First-principles data

[HSE06] La₂FeSnO₆ [R3̄, no. 148], Y(La), 1-in-6 replacement (remark: not the ground state): theoretical HOMO-LUMO energy gap ΔEHL = 2.697 eV, net spin magnetic moment per cell = 12 μB, largest local magnetic moment (spin contribution) = 3.622 μB
[r2SCANh] CaInVF₆ [P312, no. 149]: theoretical HOMO-LUMO energy gap ΔEHL = 2.454 eV, largest local magnetic moment (spin contribution) = 1.656 μB
[r2SCAN] Ti₂Pd₂InSb [Fdd2, no. 43], Pdᵢ (q = 0), calculated in a cell of 24 atoms: theoretical HOMO-LUMO energy gap ΔEHL = 0.185 eV
[r2SCANh] Na₂Li₂RuO₄ [C2/m, no. 12], Pt(Li), 1-in-6 replacement (remark: not the ground state): theoretical HOMO-LUMO energy gap ΔEHL = 0.692 eV, net spin magnetic moment per cell = 7 μB, largest local magnetic moment (spin contribution) = 1.583 μB